Simulation summary

compound, space group, system, theory, peak thermoelectric power factor for electron doping [μW/(cm K²)]
cubic Cd4TeSe3, P-43m, carriers: electrons, "a model fitted to full electron-phonon transport (PBEsol, on bands fitted to HSE06's)", 7.2